Calculations on InMnAu₂ (Fm-3m, No. 225) with r2SCAN yield an incompressibility of 113 GPa.
With r2SCAN, we obtain for Sc5WRu6 (Cmmm) an incompressibility of 175 GPa.
With r2SCAN+rVV10, we obtain for OsLa₆NaI₁₂ (R-3, No. 148) an incompressibility of 17 GPa.
Calculations on SnAuNb₄C₂ (P-6m2, No. 187) with r2SCAN yield an incompressibility of 189 GPa.
Calculations on TlZnNd (P6₃/mmc, No. 194) with r2SCAN yield an incompressibility of 66 GPa.
Calculations on In₂Rh₃Ti₂ (R-3m, No. 166) with r2SCAN yield an incompressibility of 148 GPa.
Calculations on ordered W₀.₇₅Mo₀.₂₅Te₂ (P-6m2, No. 187) with r2SCAN+rVV10 yield an incompressibility of 40 GPa.
Calculations on Sn₂AgPd₂ (P-3m1, No. 164) with r2SCAN yield an incompressibility of 107 GPa.